According to HSE06, the N–Y complex (Nᵢ–Y_Al) in AlN (charge 0, spin 1/2, about Cs symmetry, nucleus: Al with 4 N at 1.90 to 1.92 Å, 2.96 Å from the atom with the most spin) (remark: the isotropic part lacks core polarization) has an isotropic hyperfine parameter a for ²⁷Al of -2.50 MHz and a ²⁷Al anisotropic hyperfine constant b (A∥ = a + 2b) of 0.44 MHz.